Calculated properties

compound  system  method  remark  activation energy of the defect's diffusivity (charge +2, 100 to 400 °C) [eV]  log10 of the diffusivity's Arrhenius prefactor in cm²/s (charge +2, 100 to 400 °C)
an O vacancy in amorphous InGaZnO4  168-atom sample no. 6  HSE06 (relaxed in HSE06) + transition-state theory with r2SCAN prefactors  a learned potential made the glass; not checked against measurements  1.34  -1.5